Compound	Case	Theory	Remark	d_min(Cu–Cu) [Å]	Longest Cu-Cu bond distance [Å]	Cu–Sc bond length to the adsorbate [Å]
uncovered (111) face of copper	surface Cu atom (bonded to 9 Cu, and to Sc of the adsorbate; level with the adsorbate-free surface's top heavy atom) beside intact adsorbed ScCp3, coverage 1.14 per nm²	r2SCAN+rVV10	partly dissociated, with a bond stretched by over 18%	2.46	2.56	3.40